First-principles data

HSE06 on r²SCAN geometries run on carborundum [F-43m], silicon interstitial at the C-core 90-degree Shockley partial, Burgers vector 1/6⟨112⟩, line along ⟨110⟩, glide plane (111), core structure: glide set, with the double-period reconstruction, one defect per 12.3 Å of line (remark: the same calculation in r2SCAN missed its lab check in Si; an electronic state is unsure) finished: defect–dislocation interaction energy at EF = Eg/2 above the VBM, attraction counted as positive, charge +1 at the core and +3 in bulk = 4.93 eV, Eb to the dislocation (q = +2, Eb > 0 attractive) = 5.44 eV, Eb to the dislocation (q = 0, Eb > 0 attractive) = 6.37 eV
dielectric-dependent r²SCAN hybrid on r²SCAN geometries run on GaP [F-43m], Si on P's site at the Ga core of the Lomer edge dislocation, Burgers vector 1/2⟨110⟩, line along ⟨110⟩, glide plane (001), core structure: 5/7 ring, one defect per 15.4 Å of line (remark: the same calculation in r2SCAN missed its lab check in Si; includes the potential of a charged line, which depends on the cell; the crystal between the cell's cores is strongly sheared) finished: Eb to the dislocation (q = -1, Eb > 0 attractive) = 0.53 eV